Simulation summary

Compound & Space group & Functional & VB1–VB2 splitting [eV] \\
\hline
PbCd₃Cl₈ (lead cadmium chloride) & #166 & r2SCAN+rVV10 & 0.69 \\
C₁₈H₁₄ClF₃O₂ & #4 & r2SCAN+rVV10 & 0.05 \\
C10H12N4O4 & P21 & r2SCAN+rVV10 & 0.01 \\
Ti₃MgLa₂Ra₂O₁₂ & #166 & r2SCAN & 0.00 \\
C₁₀H₈N₂S & #2 & r2SCAN+rVV10 & 0.16 \\
Cs₂KAlSb₂ (cesium potassium aluminum antimonide) & #72 & r2SCAN+rVV10 & 0.12 \\
Mg₄GeSi & #166 & r2SCAN & 0.00 \\
Cd₂Cs₂AsP & #99 & r2SCAN+rVV10 & 0.00 \\
LiNa₄IO₆ & #12 & r2SCAN & 0.13 \\
SrIn₂P₂ (strontium indium phosphide) & #11 & r2SCAN+rVV10 & 0.25 \\
InGeSe3 & P-31m & r2SCAN+rVV10 & 0.09 \\
LiTl₂SrBr₅ (lithium thallium strontium bromide) & #36 & r2SCAN+rVV10 & 0.20 \\
C14H11ClF3N & P-1 & r2SCAN+rVV10 & 0.00 \\
AlTlPo₂ & #140 & r2SCAN+rVV10 & 0.16 \\
BaP₃ (barium phosphide) & #12 & r2SCAN & 1.23 \\
Bi₂TbO₄I & #123 & r2SCAN & 0.19 \\
PbTiO3 & Imma & r2SCAN & 0.44 \\
KTlBeCl4 & P21/m & r2SCAN+rVV10 & 0.00 \\
Na₅GeP₃ & #14 & r2SCAN & 0.00 \\
C₁₁H₁₄BrNO₃ & #4 & r2SCAN+rVV10 & 0.00 \\
argyrodite-type Ag₇AsS₆ & - & r2SCAN & 0.00 \\
Cs2SiTe4 & C2/m & r2SCAN+rVV10 & 0.09 \\
barium hafnium sulfide (BaHfS₃) & #148 & r2SCAN+rVV10 & 0.03 \\
Fr₅BrF₄ & #12 & r2SCAN+rVV10 & 0.22 \\